First-principles data

formula	symmetry	case	method	remark	result
vitreous As2Se3	-	reaction As-As + H2O → As-OH + H-As of one molecule with one As-As bond, at one 2.55 Å bond picked as typical, with the attacked As bonded to 2 Se and 1 As, and the leaving As to 2 Se and 1 As at angles of 101° and 103° to the bond	r2SCAN on r2SCAN+rVV10 geometries	barely checked against measurements; a learned potential made the glass; probably about 0.2 eV too low, to judge by coupled cluster on molecules; the attacked bond doesn't fully break	E(TS) − E(free molecule) − E(empty glass) 2.07 eV; ΔE‡ relative to the molecule's lowest minimum beside the bond 2.55 eV
amorphous Ga-Zn oxide (Ga:Zn = 5:1)	-	O atom (bonded to 2 Ga at 1.77 to 1.79 Å), defect-free, quenched sample 1	r2SCAN	such values missed their lab check; a learned potential made the glass	¹⁷O quadrupolar coupling constant C_Q 5.57 MHz; EFG asymmetry parameter η 0.55
oxygen-assisted abstraction N2H4* + O* → NH2NH* + OH* on Mo(110) precovered with 6.2 O per nm²	-	supercell area of 1.12 nm²	optB88-vdW//rev-vdW-DF2	the same calculation in rev-vdW-DF2 missed its lab check on clean surfaces' barriers	activation energy relative to the separately adsorbed reactants 0.84 eV; ETS − E(separately adsorbed products) 1.35 eV; coverage-induced shift of the transition-state energy from its clean-surface value, both relative to the gas phase 0.55 eV
aluminium antimonide	-	point defect Si_Al	DD-RSH-CAM	a charge may not be stable; this method missed its lab check on levels	E_ZPL (hole capture, initial charge 0) 1.42 eV; reorganization energy for hole capture by the q = 0 defect 0.15 eV; average vibrational quantum for hole capture by a center of charge 0 30 meV; Huang–Rhys factor (lower bound) for hole capture in the 0 charge state 4.9; classical nonradiative hole-trapping barrier (defect charge 0 before capture) 2.77 eV; peak emission energy Eem for hole capture at charge 0 (if radiative) 1.27 eV
gaseous RuMe3	-	name: trimethylruthenium	r2SCAN-D4//ωB97X-D3(BJ)	not checked against measurements	IP_vert 7.29 eV; IE_ad 7.19 eV; EA_v 0.72 eV; adiabatic electron affinity (AEA) 0.81 eV; negative-ion vertical detachment energy 0.80 eV
B2 YCd	Pm-3m	-	PBEsol + Boltzmann transport with electron-phonon scattering	the same calculation in r2SCAN missed its lab check on Hall coefficients for a constant mean free path	ordinary RH (295 K, B → 0) 1.79 ×10⁻¹⁰ m³/C; phonon-limited μH(295 K) 4.4 cm² V⁻¹ s⁻¹
0.25 ML O(hcp)/Ru(0001)-(2×2)	-	C atom (bonded to 3 H and N; one of 6 alike) of intact adsorbed SiH(NMe2)3, θ = 0.99 nm⁻²	r2SCAN on r2SCAN+rVV10 geometries	at best metastable, as a reacted form is lower; the hole is probably overscreened in this small cell	C Bader charge (core-hole state, incl. hole charge) -0.73 e; adsorbate's uptake of Bader electrons in response to core ionisation (overstates the charge transfer) 0.45
ZrTi2O	Cmmm	DFT-r2SCAN optimised structure, c0 < a0 < b0	HSE06	-	specific Sharvin conductance, (111) plane 0.449 ×10¹⁵ S/m²
conversion of Si2H6* + F* into SiH3SiH2* + HF* on the Si-terminated PtSi(011) slab (bulk cell with b < a < c)	-	-	optB88-vdW//rev-vdW-DF2	not checked against measurements	energy of reaction with all species adsorbed separately 0.90 eV
the reaction CHNH* → HCN* + H* on Si-terminated NiSi2(111)	-	-	RPBE//rev-vdW-DF2	not checked against measurements	energy of reaction with all species adsorbed separately 0.25 eV
isolated Mo adatom on Ta(110) under 1.5% biaxial tensile strain	-	-	r2SCAN+rVV10	this method missed its lab check on metal adatoms	atomic adsorption energy with respect to the isolated atom (negative means binding) -4.891 eV
bare TiN(100)	-	reaction Hf(NMe2)4 → C8H23HfN4* + H* (by C-H scission, on the surface's metal atoms; Hf(NMe2)4 = tetrakis(dimethylamido)hafnium), 1.16 nm² cell	RPBE//r2SCAN+rVV10	not checked against measurements	reaction energy before product desorption, relative to the separated reactants 1.18 eV
gas-phase dissociative electron attachment e⁻ + MgCl(OMe) → MgCl + OCH3⁻	-	-	PBE0-D3(BJ)//ωB97X-D3(BJ)	not checked against measurements	thermochemical threshold Eth(0 K) 2.36 eV
substitutional chlorine impurity (Cl_O) in amorphous In-Ga-Zn-O of composition In:Ga:Zn = 1:3:6	-	O site originally coordinated by Ga (1.83 Å), Zn (2.04 Å) and In (2.13 Å)	HSE06 (relaxed in HSE06)	a learned potential made the glass; not checked against measurements; one site in one model	ΔE_rxn of O vacancy filling (½Cl2 reference, charge 0 → +1, EF = EC, negative when favored) -2.44 eV; ΔE_rxn of O vacancy filling (½Cl2 reference, charge +2 → +1, EF = EC, negative when favored) -2.45 eV
a 2-atom Cu cluster on Al(111)	-	lowest flat-lying form	r2SCAN+rVV10	-	d_min(Cu-Cu) in the cluster 2.42 Å; d_min(Al_surf) 2.38 Å; μ_spin(cluster), Hirshfeld 0.0 μB; cluster adhesion energy referenced to the unrelaxed gas-phase cluster in its supported shape (positive means bound) 4.58 eV
isolated neutral Sc–Mo atom pair	-	lowest electronic state found, unrestricted calculation	scalar-relativistic CCSD(T)	unlike r2SCAN's	number of unpaired electrons (nα − nβ) at r = 0.4 Å 3
gas-phase reaction Ti(N(CH3)2)4 → Ti(N(CH3)2)3 + N(CH3)2	-	-	ωB97M-V//PBE0-D3(BJ)	not checked against measurements; unsure, as CCSD(T) disagrees	reaction enthalpy ΔrH at T = 298 K 316.8 kJ mol⁻¹
CH2CH2OH(ads) → CH2CHOH(ads) + H(ads) on the Ni(111) surface	-	-	RPBE//rev-vdW-DF2	not checked against measurements	energy of reaction with all species adsorbed separately -0.16 eV
the aqueous cleavage of the Ge-H bond of GeH3-H by F⁻	-	3 further explicit waters, etchant at 1 mol/L, direct path with no adduct	ωB97M-V/C-PCM//B3LYP-D4	this method missed its lab check	Gibbs energy change ΔG for forming the prereaction complex from the separated reactants at 25 °C 39.7 kJ mol⁻¹; free energy barrier measured from the isolated reactants at 25 °C for forming Ge–F and breaking Ge–H with H transfer 165.8 kJ mol⁻¹; Gibbs free energy change from the separated reactants to the product complex at 25 °C 40.3 kJ mol⁻¹
vitreous GeS2	-	reaction S-S + HF → S-F + H-S of one molecule with one S-S bond, at one 2.05 Å bond picked for a low transition state and as typical, with the attacked S bonded to 1 S and 1 Ge, and the leaving S to 1 S and 1 Ge at an angle of 100° to the bond	PBE0-D3(BJ) on r2SCAN+rVV10 geometries	the same calculation in r2SCAN+rVV10 missed its lab check on reaction energies; a learned potential made the glass	energy change on reaction, starting from the free gas and the gas-free glass (negative when favoured) 1.37 eV
amorphous In-Zn-O with In:Zn = 1:5	-	Zn atom (bonded to 4 O at 1.95 to 2.01 Å), non-defective cell, melt-quench realization 2	r2SCAN with semicore states	such values missed their lab check; a learned potential made the glass; the sign means little, as η is near 1	⁶⁷Zn quadrupolar coupling constant C_Q -18.2 MHz
elemental silicon	-	vanadium in an interstitial position, q = +1, S = 2, ~D2d	r2SCAN on HSE06 geometries	the ground state is unsure	integrated spin density summed over all Si sites 1.46 electrons; integrated spin density summed over all V sites 2.54 electrons
β-trisilicon tetranitride	-	Mg_Si-V_N pair, charge -1, on the N site with 3 Si at 1.73 Å, atom: N with 2 Si at 1.65 to 1.66 Å and 1 Mg at 1.94 Å, 1.9 Å from the defect	r2SCAN	the vacancy's electrons may be shared out unevenly	QTAIM atomic charge of N in the ground state -2.29 e; change in N Bader charge relative to the perfect crystal 0.02 e
monoclinic HfO2	P21/c	interstitial Mo, charge +3, spin 1/2, about C1 symmetry, nucleus: Hf with 7 O at 2.04 to 2.25 Å, 3.87 Å from the atom with the most spin	PBEsol on HSE06 geometries	hardly checked against measurements for such a metal; the isotropic part lacks core polarization	A_iso(¹⁷⁷Hf) 10.4 MHz; dipolar ¹⁷⁷Hf hyperfine coupling constant T (A∥ = a_iso + 2T) 0.87 MHz
H atom adsorbed on Ir(111) at a CH precoverage of 7.8 nm⁻²	-	supercell area of 1.03 nm²	rev-vdW-DF2	-	shortest interfacial H–Ir bond, adsorbate H to surface Ir 1.60 Å
the gas-phase ion-pair formation e⁻ + WMe4 → WMe3⁺ + CH3⁻ + e⁻	-	-	ωB97M-V//ωB97X-D3(BJ)	not checked against measurements; a ground state's spin is unsure	thermochemical threshold Eth(0 K) 9.87 eV
substitutional P at the Al site of the Σ5 (310)[001] symmetric tilt grain boundary in CsCl-type RhAl	-	energetically preferred site, 0.84 nm² of boundary area per solute atom	r2SCAN	-	nearest Rh neighbor distance of the P solute 2.26 Å; nearest Al neighbor distance of the P solute 2.55 Å; Bader charge of solute P -0.19 e; volume of the Voronoi polyhedron around the P solute 13.4 Å3
the aqueous cleavage of the Si-H bond of Si(SiH3)3-H (a cluster model of silicon) by NH3	-	3 further explicit waters, etchant at 1 mol/L, an alternative to the lowest path found, direct path with no adduct	ωB97M-V/C-PCM//B3LYP-D4	this method missed its lab check	ΔG‡(25 °C, largest rise from reactants or any earlier minimum) 177.9 kJ mol⁻¹
clean MgO(100) surface	-	etch step *OH + *OH → *O + H2O(g) (H2O forming from OH and a neighbouring OH; once the site has reacted with 2 HBr), cell area 1.41 nm²	RPBE//r2SCAN+rVV10	not checked against measurements; may include halogens' moves to other cations; other bonds change too; the initial surface may have a lower form	reaction energy (to the separated products, at the best site found) 1.19 eV
Al_Sc substitutional defect at the coincidence-site interface of Al3Sc(111) and TiN(111), the latter Ti-terminated	-	antisite areal density 1/0.87 nm⁻², 1:4 coincidence-site supercell, twisted by 0°, with -3.4% and -3.4% strain on TiN	r2SCAN	this method missed its lab check; an idealized interface, with no sites tried inside the TiN; the conductor would break within itself first	change in work of separation per antisite atom from the Rice–Wang model, antisite on the Al3Sc fracture surface, negative for embrittlement 0.71 eV; areal change in work of separation, antisite atom on the Al3Sc fracture surface 0.13 J/m2
interstitial O in amorphous In-Ga-Zn oxide (In:Ga:Zn = 10:1:1)	-	at a site where it rests at charge 0 as a peroxide ion, with O bonded to In at 2.23 Å, In at 2.25 Å, and O bonded to Zn at 1.97 Å, In at 2.26 Å, In at 2.41 Å	HISS	a learned potential made the glass; not checked against measurements, and a related check on crystals missed; a single hole may be bound too weakly; one site in one model	effective U of the defect -0.57 eV
4H-carborundum	-	point defect Si_i, total magnetic moment 0 μB for q = +4 and 1 μB for q = +3, metastable configuration at q = +3	HISS	one charge is never the lowest (negative U); an unsure charge correction; from an extrapolated curve; such barriers missed their lab check, and real ones can be far lower	ΔEb for electron capture, q = +4 (classical, from potential energy curves along the configuration coordinate) 1.80 eV